Simulation summary

When Pt₅ZnGe (space group P4/mmm) is calculated with r2SCAN, the RMS Fermi velocity vF,rms is 5.31 10⁵ m/s, the plasma frequency ωp along a is 5.50 eV, the plasma frequency ωp along b is 5.50 eV and the plasma frequency along the c axis is 4.79 eV.